Calculations on the reaction GaCH3(g) → GaCH3* (adsorption of a growth species) on pristine AlN(11-20) (1.07 nm² supercell) with HSE06-D3(BJ)//r2SCAN+rVV10 (remark: not checked against measurements) yield an adsorption energy (negative if bound) of -2.59 eV.

With ωB97M-V//r2SCAN+rVV10, we obtain for AlMe3 adsorbed on Si(111), with one OH on each top Si atom (coverage 0.87 × 10¹⁴ cm⁻², molecular state) (remark: not checked against measurements; an idealized termination) an E_ad with ½ E(Al2Me6) as the gas-phase reference of -0.63 eV.